Computed values

DFT-LDA run on In2YNa3S6 [C2/m] finished: E_f = -1.34 eV per atom
PET-OMAD-S (machine-learned potential) run on Hf6W6Bi3Sb [R3] finished: E_f = 0.23 eV per atom
revTPSS run on SnPbSi4Ge6 [P1] (remark: doubtful: it includes the strain energy of another functional's geometry) finished: E_f = 0.12 eV per atom
PET-OMat-S (machine-learned potential) run on ordered In0.125Ga0.125Al0.75 [Immm] finished: E_f = 0.09 eV per atom
DFT (PBEsol) run on BGaAlP3 [Imm2] finished: E_f = -0.27 eV per atom
PET-OMAD-S+D3(BJ) (machine-learned potential) run on Bi2Li9Sb [Immm] finished: E_f = -0.66 eV per atom
PET-MAD-S 1.6 (machine-learned potential) run on PbSiGe2 [R3m] finished: E_f = 0.22 eV per atom
PBE+D3(BJ) run on ordered SnS1.5Se0.5 [Cm], sheet, 1 layer finished: E_f = -0.40 eV per atom